Computed values

[LAK on r2SCAN geometries] a-In-Ga-O (cation ratio In:Ga = 2:1), In atom (bonded to 6 O and 1 H; to 6 O without the defect; 2.27 Å from the defect) at interstitial H (charge -1; as H on metal; nearest metals In at 1.8 Å, In at 2.3 Å, Ga at 2.5 Å, In at 3.2 Å and Ga at 3.5 Å) (remark: such values missed their lab check, which had only other elements; a learned potential made the glass; usually not the lowest form at this charge): indium-115 quadrupolar coupling C_Q = 199 MHz
[HSE06 on r2SCAN geometries] amorphous In-Ga-Zn oxide (In:Ga:Zn = 2:3:1), In atom (bonded to 5 O; to 6 O without the defect; 2.86 Å from the defect) at an O vacancy with one H 2.9 Å away (charge -1; as H on metal; the missing O was bonded to 2 In and 2 Ga; the metals nearest to the vacant site are Zn at 0.9 Å, In at 2.2 Å, In at 2.4 Å, Ga at 2.6 Å and Zn at 3.4 Å) (remark: such values missed their lab check, which had only other elements; a learned potential made the glass; metals trap two of the electrons, and in HSE06 such forms are almost never as stable as charge +1): indium-115 quadrupolar coupling C_Q = -164 MHz
[r2SCAN with semicore states] amorphous multicomponent oxide with In, Ga and Zn cations in a mole ratio of 10:1:1, In atom (bonded to 6 O at 2.13 to 2.30 Å), defect-free quenched configuration #7 (remark: such values missed their lab check, which had only other elements; a learned potential made the glass): indium-115 quadrupolar coupling C_Q = 224 MHz
[LAK on r2SCAN geometries] amorphous form of In2O3, In atom (bonded to 5 O at 2.08 to 2.20 Å), defect-free quenched configuration #6 (remark: such values missed their lab check, which had only other elements; a learned potential made the glass): indium-115 quadrupolar coupling C_Q = 258 MHz
[r²SCAN] a-In-Zn-O (cation ratio In:Zn = 5:1), In atom (bonded to 5 O; 2.86 Å from the defect) at an O vacancy holding two H (charge +2; as one H on metal and a hydroxyl; the missing O was bonded to 3 In; nearest metals In at 1.9 Å, In at 2.2 Å, In at 2.7 Å, In at 3.1 Å and In at 3.3 Å) (remark: such values missed their lab check, which had only other elements; a learned potential made the glass): indium-115 quadrupolar coupling C_Q = -109 MHz, quadrupolar asymmetry parameter ηQ = 0.79
[LAK on r2SCAN geometries] amorphous In-Ga-Zn oxide (In:Ga:Zn = 2:1:3), In atom (with a share of the trapped electrons; neighbours O at 2.20, 2.22, 2.23 and 2.48 Å; nearest metal Ga at 2.67 Å; 2.86 Å from the defect) at interstitial H (charge -1; as a hydroxyl; nearest metals In at 2.5 Å, In at 2.5 Å, Zn at 2.9 Å, In at 2.9 Å and Zn at 3.0 Å) (remark: such values missed their lab check, which had only other elements; a learned potential made the glass; metals trap two of the electrons, and in HSE06 such forms are almost never as stable as charge +1; includes a lasting rearrangement of the glass): indium-115 quadrupolar coupling C_Q = 279 MHz, quadrupolar asymmetry parameter ηQ = 0.35
[HSE06 on r2SCAN geometries] amorphous In-Zn oxide (In:Zn = 2:1), In atom (bonded to 6 O; 4.00 Å from the defect) at an O vacancy (charge +2; the missing O was bonded to 3 In; nearest metals In at 2.0 Å, In at 2.5 Å, In at 3.4 Å, In at 3.5 Å and In at 3.7 Å) (remark: such values missed their lab check, which had only other elements; a learned potential made the glass; the sign means little, as η is near 1): indium-115 quadrupolar coupling C_Q = 180 MHz